[SCAN] Al2NP [P3m1] (remark: doubtful: it includes the strain energy of another functional's geometry): E_form = -0.85 eV atom⁻¹
[GGA-PBEsol] B1 yttrium arsenide, neutral hydrogen interstitial (H_i), 32-site supercell, μ_Y at the Y-rich limit: ΔEf = 0.67 eV
[MACE-MPA-0 (machine-learned potential)] SrTl intermetallic [P4/mmm], barium substitutional on strontium (Ba_Sr), +2.4% (001) epitaxial strain, dopant fraction 1/16: substitution energy E_sub = 0.09 eV
[GGA-PBEsol] θ-TaN [P-6m2], Hf substituting for Ta, 1 in 18: lattice constant a = 2.933 Å, lattice constant c = 2.874 Å, ⟨dNN⟩ (dopant site, 6-fold coordination) = 2.248 Å, relative variation of the volume per atom = 0.467 %
[PET-OMAD-S (machine-learned potential)] hexagonal gallium telluride [P63/mmc], freestanding sheet, 1-layer slab (remark: doubtful: it includes the strain energy of another functional's geometry): E_form = -0.30 eV atom⁻¹
[GGA-PBEsol] MgPb [C2/m], (100) surface, 5.5 Å film: z_max − z_min of the slab's atomic positions = 2.859 Å
[GGA-PBE] SiGeO4 [C2221], (110) surface, 5.0 Å film (remark: doubtful: the cells may differ in a second way, such as a distortion that only some of them made, so their differences needn't come from the stated change): E_vac − E_VBM = 8.45 eV
[LDA] ordered W0.5Mo0.5SeTe [P3m1], bismuth substitutional on tellurium (Bi_Te) (next to 3 W), substituted fraction x = 1/8 (remark: doubtful): total magnetic moment per cell = 0.001 μ_B, largest on-site spin moment = 0.000 μ_B
[HSE03] GeSi2 [P3m1], (11-20) slab, 7.8 Å thick hydrogen-passivated film: calculated minimum vertical band gap = 1.692 eV
[GGA-PBEsol] ordered Zr0.25Ti0.75O2 [Cm], neutral hydrogen interstitial (H_i), relative to the pure elements, supercell of 36 atoms: ΔEf = 0.30 eV
[HSE06@PBE] ordered Si0.5Ge0.5 [C2/c], (1 0 0) slab, 9.6 Å thick hydrogen-passivated film: electron affinity (EA) = 3.28 eV
[PBE+D3(BJ)] TiSnS2Se2 [P2/m]: lattice constant a = 5.696 Å, cell parameter along the b axis = 3.576 Å, lattice constant c = 6.459 Å, crystal density = 4.908 g cm⁻³, average nearest-neighbor distance = 2.527 Å, conventional unit-cell parameter β = 91.80 °
[MACE-MPA-0 (machine-learned potential)] RuCuBC [Amm2], (010) surface, 7.0 Å film: surface energy σ = 1.42 J m-2
[GGA-PBEsol] Hg2ZnTe3 (mercury zinc telluride) [Imm2], (0 1 0) slab, film 20.0 angstroms in thickness: electron affinity (EA) = 4.34 eV
[HSE06+D3(BJ)] rhombohedral bismuth triiodide, freestanding sheet, 1-layer slab: electron affinity (EA) = 3.78 eV
[LDA] ScInAl2O6 [R3]: calculated band-gap energy = 3.54 eV